Simulation summary

KNb$_3$O$_9$Rb$_2$ in P3m1, No. 156 (at 12 gigapascals) was studied in revPBE0, where its E$_{onset}$ (α = 10 μm⁻¹) equals 5.067 eV, its 589 nm reflectivity equals 13.77 %, its refractive index n (λ = 589 nm) equals 2.180, its imaginary part of the refractive index at 589 nm equals 0.000, its refractive index n (λ = 193 nm) equals 2.665 and its imaginary part of the refractive index at 193 nm equals 1.145.
CoPt in Pnma was studied in DFT-PBEsol (remark: without LO-TO splitting), where its highest optical phonon frequency at Γ equals 236 cm-1.
Within DFT-r2SCAN, Ba$_2$FeO$_6$Sc in P4/mmm, No. 123 (P4/mmm ordering, 67% unlike pairs) is found to have an average volume per atom of 13.1 Å3/atom.
Within EAM (force field), Co2Pt2NiAl in C2/m (-1.5% uniaxial strain along [001]) is found to have a ΔE vs. the undeformed cell of 1.483 meV/atom and a longitudinal stress in uniaxial tension (+) or compression (−) of -2.467 GPa.
BiIn$_2$LiSe$_2$ in I$\bar{4}$m2, No. 119 was studied in r2SCAN+SOC, where its density of states N(E) averaged over approximately E$_F$ ± 0.2 eV equals 0.025 states/eV per atom.
Within WC, O$_8$PbRb$_2$Se$_2$ in R$\bar{3}$m, No. 166 is found to have a m$_h$* (harmonic average over directions) of 2.754 m_e.
Within DFT-HSE06, CoFe$_4$Ni$_{15}$ in P4/mmm, No. 123 (at 6 gigapascals) is found to have a magnetic moment of 1.40 Bohr magnetons per atom.
Within DFT-PBEsol, Fe$_4$MgTi$_3$ in R$\bar{3}$m, No. 166 (remark: without LO-TO splitting) is found to have a highest optical phonon frequency at Γ of 364 cm-1.
Within PET-OMat-S (machine-learned potential), GeSb2Te4 in R-3m (+4.5% biaxial strain in the (0001) plane) is found to have a ΔE vs. the undeformed cell of 13.54 meV/atom and an average in-plane normal stress (+ tensile, − compressive) of 1.472 GPa.
Within AM05, AgCoNiSb$_4$ in C2/m, No. 12 ((010) biaxial strain, ε = +1%) is found to have a density of states N(E) averaged over approximately E$_F$ ± 0.4 eV of 0.567 states/eV per atom.
Cd$_5$MnPt$_6$ in Immm, No. 71 was studied in SevenNet-0 (machine-learned potential), where its softest optical mode frequency at q = 0 (negative if unstable) equals 43.43 cm-1.
A sheet of NbSe2Cl2 (+2% uniaxial strain in its plane, at right angles to a shortest lattice vector) was studied in DFT-HSE06, where its computed min. direct gap equals 2.098 eV, its ΔE vs. the undeformed cell equals 2.460 meV/atom and its 2D uniaxial stress σ (positive in tension) equals 1.104 N/m.
Within MACE-MPA-0 (machine-learned potential), Si$_2$WZr$_2$ in P4/mbm, No. 127 ((001) biaxial strain, ε = +0.8%) is found to have an average volume per atom of 17.0 Å3/atom.
Within rVV10, WMo3SSe7 in P3m1 is found to have a lattice constant a of 3.337 angstrom, a c of 26.11 angstrom, a ρ of 6.970 g cm⁻³ and an average nearest-neighbor distance of 2.549 angstrom.
Within DFT-r2SCAN, Hg$_4$PbSeTe$_4$ in Imm2, No. 44 is found to have an average volume per atom of 36.5 Å3/atom.
Within PET-MAD-S 1.6 (machine-learned potential), LiPdSr$_2$ in P4/mmm, No. 123 is found to have an enthalpy of formation of -0.30 eV per atom.
Within DFT-PBEsol, Co$_2$V$_3$ in P4/mmm, No. 123 (constrained to the V$_3$Ru$_2$ lattice) is found to have an average nearest-neighbor distance of 2.563 angstrom and a ⟨d⟩ from the Co site to its 8 NNs of 2.563 angstrom.
Within MS-B86bl, Co3PtAl4 in Im-3m is found to have an enthalpy of formation of -0.73 eV per atom.
AgSbSn in P3m1, No. 156 was studied in DFT-HSE06, where its computed band gap equals 0.00 eV.
InNiF6 in R-3 (spins alternating (10-11) planes) was studied in DFT-r2SCAN, where its density of states N(E) averaged over approximately E$_F$ ± 0.4 eV equals 0.326 states/eV per atom and its max. atomic spin moment m$_s$ equals 0.958 μ_B.
PbS$_3$V in Cmc2$_1$, No. 36 (ISPIN = 1) was studied in DFT-HSE06, where its computed band gap equals 0.00 eV.
Within HSE12, Cu$_4$Ge$_2$SSe$_4$Te in Cm, No. 8 ((010) biaxial strain, ε = -1%) is found to have a computed min. direct gap of 1.294 eV.
Within DFT-r2SCAN, Mn$_3$Ta$_4$ in I4/mmm, No. 139 is found to have a density of states N(E) averaged over approximately E$_F$ ± 0.2 eV of 0.239 states/eV per atom.
Within DFT-PBEsol, PtS$_6$Se$_2$Zr$_3$ in R$\bar{3}$m, No. 166 (-1.6% uniaxial deformation along [0001]) is found to have a computed band gap of 0.00 eV.